DFT results

A Ta substitutional on In in zinc blende InP (F4̄3m) (defect conc. 1E20/cm³, zero charge, 2 unpaired e⁻) was studied in r2SCAN + T-matrix and Boltzmann transport (remark: this method missed its lab check; leaves out scattering by the defect's spin or reorientation), where its reduction of the lattice thermal conductivity at 300 K equals 36 % and its added thermal resistivity at 300 K equals 8.9 m K/kW.
Within r2SCAN + T-matrix and Boltzmann transport, a C substitutional on Hf in baddeleyite-type HfO₂ (neutral, off-site C, vacancy–interstitial-like, defect concentration 1×10²⁰ cm⁻³, directionally averaged) (remark: this method missed its lab check; the host's anharmonic force constants fit less well than usual) is found to have a reduction of the lattice thermal conductivity at 300 K of 28 % and an added thermal resistivity at 300 K of 29 m K/kW.
Within PBEsol (partly with r2SCAN force constants) + T-matrix and Boltzmann transport, a Mo substitutional on Zn in wurtzite ZnO (+4 charge state, 1 × 10²⁰ defects per cm³, excluding scattering by free carriers, isotropic average) (remark: the same calculation in r2SCAN missed its lab check on dopants that give free carriers; the defect's scattering is probably a little low; the change in the bonds probably reaches beyond the atoms calculated; rough, as a distortion around the defect is nearly unstable) is found to have a reduction of the lattice thermal conductivity at 300 K of 63 % and an added thermal resistivity at 300 K of 37 m K/kW.
A C substitutional on O in β-Ga₂O₃ (C2/m) (3-fold O site (2 tetrahedral Ga neighbors), q = 0, off-site C configuration, n_def = 1e20 cm⁻³, isotropic average) was studied in HSE06 (partly with r2SCAN force constants) + T-matrix and Boltzmann transport (remark: the same calculation in r2SCAN missed its lab check; probably a little high, from the phonon mesh), where its reduction of the lattice thermal conductivity at 300 K equals 10 % and its added thermal resistivity at 300 K equals 6.8 m K/kW.
Interstitial Zn in B1 N1 (F4̄3m) (+2 charge state, 1 × 10²⁰ defects per cm³, excluding phonon scattering by free carriers) was studied in r2SCAN + T-matrix and Boltzmann transport (remark: this method missed its lab check on dopants that give free carriers; the defect's scattering is probably a little low), where its reduction of the lattice thermal conductivity at 300 K equals 69 % and its added thermal resistivity at 300 K equals 2.8 m K/kW.
A Mn substitutional on Si in 4H-SiC (4H, site Si_k, q = +1, 2S = 2, n_def = 1 × 10²⁰ cm⁻³, no phonon-carrier scattering, directional avg.) was studied in r2SCAN + T-matrix and Boltzmann transport (remark: this method missed its lab check on dopants that give free carriers; the defect's scattering is probably a little low; leaves out scattering by the defect's spin or reorientation), where its reduction of the lattice thermal conductivity at 300 K equals 44 % and its added thermal resistivity at 300 K equals 1.9 m K/kW.
Within r2SCAN + T-matrix and Boltzmann transport, Be on Ge's site in diamond-cubic Ge (Fd-3m) (charge -2, no free-carrier scattering, 1e20 defects/cm³) (remark: this method missed its lab check on dopants that give free carriers) is found to have a reduction of the lattice thermal conductivity at 300 K of 22 % and an added thermal resistivity at 300 K of 4.7 m K/kW.
Within r2SCAN + T-matrix and Boltzmann transport, Be on In's site in ZnInGaO4 (R3m) (ordered model, charge -1, Be relaxed off the site, no free-carrier scattering, 1e20 defects/cm³, averaged over directions) (remark: this method missed its lab check on dopants that give free carriers; the defect's scattering is probably a little low; the real, disordered material conducts heat much less well; probably a little high, from the phonon mesh) is found to have a reduction of the lattice thermal conductivity at 300 K of 17 % and an added thermal resistivity at 300 K of 8.4 m K/kW.